Simulation summary

With PBEsol, we obtain for Sr3Se2Te in P-3m1, #164 a bulk modulus B_0 of 42 GPa.
With HSE06, we obtain for Zr2In in P63/mmc a bulk modulus B_0 of 106 GPa.
With PBEsol, we obtain for Ag2SrGeCl6 in R3, #146 a bulk modulus B_0 of 36 GPa.
Calculations on PdNiTe4 in P2/m with rVV10 yield a bulk modulus B_0 of 55 GPa.
Calculations on LaNi2PN in Cmcm with SevenNet-l3i5 (machine-learned potential) yield a bulk modulus B_0 of 152 GPa.
Calculations on Al5Y in P4/mmm, #123 with HSE06 yield a bulk modulus B_0 of 69 GPa.
Calculations on AgCaScF6 in P3, #143 with PBEsol yield a bulk modulus B_0 of 103 GPa.
Calculations on RhAlBr6 in C2, #5 with rVV10 yield a bulk modulus B_0 of 23 GPa.
Calculations on LiSc2TaO6 in R3, #146 with PBEsol yield a bulk modulus B_0 of 115 GPa.
With HSE06, we obtain for AlYPd2 in P4/mmm a bulk modulus B_0 of 100 GPa.
With PBEsol, we obtain for Th4N4ClF3 in Cm a bulk modulus B_0 of 53 GPa.
With rev-vdW-DF2, we obtain for RuRhInSn in F-43m, #216 a bulk modulus B_0 of 170 GPa.
Calculations on Fe2Ni2In in R-3m, #166 with PBEsol yield a bulk modulus B_0 of 168 GPa.
Calculations on Cd2HgZnSeS3 in Pmm2 with Stillinger-Weber (force field) yield a bulk modulus B_0 of 67 GPa.
With PET-OMAD-S (machine-learned potential), we obtain for GeSi7 in R3 a bulk modulus B_0 of 81 GPa.
With PET-OMAD-S+D3(BJ) (machine-learned potential), we obtain for KNaCu2Se2 in P-3m1 a bulk modulus B_0 of 47 GPa.
Calculations on Ba2SbBr in P4/mmm, #123 with AM05 yield a bulk modulus B_0 of 28 GPa.
With PBEsol, we obtain for Sr3Ga2SnPb in Imm2 a bulk modulus B_0 of 38 GPa.
With PBEsol, we obtain for InGaAl2Sb4 in P-4m2, #115 a bulk modulus B_0 of 51 GPa.
With HSE06, we obtain for Nb2CrZn in P4/mmm, #123 a bulk modulus B_0 of 179 GPa.
Calculations on Sc2Hf2O7 in C2/m, #12 with MACE-MPA-0 (machine-learned potential) (remark: doubtful: the cell is unstable against strain in DFT) yield a bulk modulus B_0 of 125 GPa.
Calculations on Sr2AuO2Cl in R-3m, #166 with PBEsol yield a bulk modulus B_0 of 55 GPa.
Calculations on SrMgGa2 in R3m, #160 with PBEsol yield a bulk modulus B_0 of 36 GPa.
Calculations on Ca2PtRh3 in R-3m with PBEsol yield a bulk modulus B_0 of 146 GPa.
With N12, we obtain for CsRbPdH4 in Pmmm, #47 a bulk modulus B_0 of 13 GPa.
With MACE-MPA-0 (machine-learned potential), we obtain for Be2SiGeP3Sb in P1 a bulk modulus B_0 of 76 GPa.
With r²SCAN, we obtain for TaPd in P4/nmm, #129 a bulk modulus B_0 of 221 GPa.
With PBEsol, we obtain for InGa3P3Sb in R3m, #160 a bulk modulus B_0 of 63 GPa.
Calculations on FrK3Br4 in Cmmm, #65 with HISS+SOC yield a bulk modulus B_0 of 14 GPa.
With PBEsol, we obtain for Ga2InN2Sb in Cm a bulk modulus B_0 of 100 GPa.
With PET-MAD-S 1.6+D3(BJ) (machine-learned potential), we obtain for Ba2MgF6 in I4/mmm, #139 a bulk modulus B_0 of 70 GPa.
Calculations on NaMgSb in F-43m, #216 with PET-OMat-S (machine-learned potential) yield a bulk modulus B_0 of 31 GPa.